Calculated properties

| Formula | Space group | Theory | Remark | Bulk modulus B0 [GPa] | measured |
|---|---|---|---|---|---|
| rock salt ClK | - | r²SCAN | - | 19 | bulk modulus 17 GPa (single crystal, from elastic constants) |
| Nb2Mn3Al | P63/mmc | PBEsol | - | 220 | - |
| B8C4Se3S | C2 | MACE-MPA-0 (machine-learned potential) | - | 202 | - |
| Al₂N₂Ti₃V | P3m1 | PET-MAD-S 1.6 (machine-learned potential) | - | 140 | - |
| BaGa₅IrRh | C2/m | MACE-MPA-0 (machine-learned potential) | - | 49 | - |
| Au₃Cu₂Pd₃ | Immm | PBEsol | - | 185 | - |
| AlMn₂Mo | P4/mmm | r²SCAN | doubtful | 120 | - |
| ordered YSn₀.₇₅Si₁.₂₅ | C2 | PBEsol | - | 73 | - |
| BrCsO₃U | P2₁/m | MACE-MPA-0 (machine-learned potential) | - | 21 | - |
| Be₃STe₃Zn | R3m | r²SCAN | - | 64 | - |
| CsKSSr₂Te₂ | Cm | r²SCAN | - | 18 | - |
| FHMgO | Pmn2₁ | r²SCAN | - | 102 | - |